First-principles data

| Compound | System | Functional | Remark | Result |
|---|---|---|---|---|
| reaction RuF* → Ru* + F* on Ru(0001) precovered with 7.9 SiF per nm² | cell cross-section 1.02 nm^2 | rev-vdW-DF2 | the layer has a lower arrangement that the search missed; the barrier may be too high, as the path starts above the reactants' lowest state; counts from the reactant's rearranged layer; the top may be too high, as its layer is in a higher form than the reactant's; the search may have missed a lower arrangement of the layer; a lower path, on which other bonds change too, may exist | Ru-F bond length in the transition state (breaking bond) 4.67 Å; magnitude of the imaginary vibrational wavenumber at the saddle point, slab kept rigid 88 cm^-1; Bader charge on the adsorbate in the transition state (net) -0.98 e; ZPVE correction to the forward barrier height -0.02 eV |
| step RuF5* + Al* → RuF4* + AlF* on RuAl(100) with Al termination | - | rev-vdW-DF2 | the saddle is only one stage's, and another may be higher; DFT didn't follow the whole path | Ru-F bond length in the transition state (breaking bond) 1.92 Å; transition-state F–Al distance for the bond being formed 4.93 Å; magnitude of the imaginary vibrational wavenumber at the saddle point, slab kept rigid 35 cm^-1; Bader charge on the adsorbate in the transition state (net) -2.90 e; ZPVE correction to the forward barrier height -0.01 eV |